Calculated properties

formula & symmetry & case & functional & remark & result \\
\hline
the reaction TaNBr* + H* → TaN* + HBr* on N-terminated ε-TaN(10-11) & - & - & harmonic transition-state theory on optB88-vdW//rev-vdW-DF2 & the same calculation in rev-vdW-DF2 missed its lab check on barriers; probably too high; only an estimate, as no saddle converged & log10 of the forward rate constant in s⁻¹ (200 °C, per site at unit coverages) -21.7; log10 of the forward rate constant in s⁻¹ (300 °C, per site at unit coverages) -15.5; log10 of the forward rate constant in s⁻¹ (400 °C, per site at unit coverages) -11.0; log10 of the backward rate constant in s⁻¹ (300 °C, per site at unit coverages) 7.9 \\
wurtzite aluminum nitride & - & C–H complex (C$_{N}$–H$_{i}$), charge +1, spin 1/2, about Cs symmetry, nucleus: N with 4 Al at 1.84 to 1.92 Å, 3.18 Å from the atom with the most spin & PBEsol on HSE06 geometries & - & isotropic ¹⁴N hyperfine coupling a 1.64 MHz; axial ¹⁴N hyperfine coupling b (A∥ = a + 2b) 2.76 MHz; quadrupole coupling eQVzz/h of ¹⁴N 0.33 MHz; net spin on the atom (in its Voronoi cell) 0.052 electrons \\
the gas-phase reaction SiCl3(StBu) → SiCl3(SH) + Me2C=CH2 & - & - & ωB97M(2)//PBE0-D3(BJ) & not checked against measurements & activation enthalpy at 298 K (one step) 188.9 kJ/mol \\
C$_2$H$_2$(a) → 2 CH(a) over Ni(111) & - & - & optB88-vdW//rev-vdW-DF2 & the same calculation in rev-vdW-DF2 missed its lab check & activation barrier from the adsorbed reactant 1.07 eV; energy of the transition state relative to the gas-phase reactant -1.58 eV \\
isolated slab with 8 metal-atom layers built from bulk P21/c HfO$_2$ in the (011) orientation & - & surface cell: 1 × 2, adsorbates: none & r2SCAN on r2SCAN+rVV10 geometries & not checked against measurements & surface energy (mean of both faces) 1.75 J/m2; energy relative to the bulk monoclinic (P21/c) phase 509.4 meV per cation; magnitude of the difference between its faces' vacuum levels 0.00 eV \\
α-cristobalite SiO2(101) with 4.9 NH2 per nm² & - & band of the rock of CH3 bonded to Si (the 2nd highest in wavenumber of 3 such; 2 modes per cell) at the reacting site after the step N-H* + SiMe3(NMe2) → N-SiMe3* + HNMe2, 1.6 nm² cell & PBEsol & not checked against measurements; one of several forms of this termination; the product may have lower forms & infrared intensity (per cell, field normal to the surface) 2.3 km/mol \\
trigonal ditungsten carbide (W$_2$C) & P$\bar{3}$1m, No. 162 & vacancy-mediated Si diffusion, W-site species + V_W pair, chemical-potential range cut off by elemental precipitation or spontaneous vacancies, stability against other compounds not imposed & r2SCAN & this method missed its lab check; diffusion in real samples may be far faster & activation energy of diffusion with equilibrium vacancies (W-rich) 3.17 eV; activation energy of diffusion with equilibrium vacancies (C-rich) 3.13 eV \\
Mo(CO)2(NH3) → Mo(CO)2 + NH3 (gas phase) & - & - & B2GP-PLYP-D3(BJ)//ωB97X-D3(BJ) & not checked against measurements; a ground state's spin is unsure & bond dissociation energy at 0 K 1.45 eV \\
tetragonal TiTaN$_2$ & I4$_1$/amd, No. 141 & Al at an interstitial site (Al$_{i}$), atomically ordered alloy & r2SCAN & not checked against measurements & solution energy (against bulk Al) 7.63 eV \\
reaction Ir(EtCp)(chd)* → Ir(cyclo[C(CHCH3)CHCHCHCH])(chd)* + H* on Ir(111) precovered with 7.4 O per nm² & - & 1.61 nm² cell, chd: 1,3-cyclohexadiene & RPBE//rev-vdW-DF2 & the barrier may be too high, as the path starts above the reactants' lowest state; any barrier to entering the layer is left out & energy of the transition state relative to the gas-phase reactant 1.86 eV \\
fluorite-type cobalt disilicide & Fm$\bar{3}$m, No. 225 & substitutional Li impurity at the Co site (LiCo) & RPBE & not checked against measurements & relaxation volume 4.0 Å³; slope of the formation energy with tensile biaxial strain in the (001) plane -32 meV/%; slope of the formation energy with tensile strain under uniaxial stress along [100] -10 meV/% \\
α-Si3N4 & P31c & Mn on Si's site, on the 6c site with 4 N neighbours at a mean 1.74 Å & HSE06 & this method missed its lab check on levels & emission width at 300 K (hole capture at charge -2) 0.69 eV \\